Calculated properties

| crystal | symmetry | theory | Fe 3d electron count per atom (filled states) | centre of gravity of the occupied Fe 3d states with respect to the top of the valence band [eV] | Sc 3d electron count per atom (filled states) | centre of gravity of the occupied Sc 3d states with respect to the top of the valence band [eV] | O 2p electron count per atom (filled states) | centre of gravity of the occupied O 2p states with respect to the top of the valence band [eV] |
|---|---|---|---|---|---|---|---|---|
| LiNbO3-type FeScO3 | R3c, No. 161 | r2SCAN+U | 5.7 | -5.28 | 1.2 | -2.79 | 5.1 | -2.26 |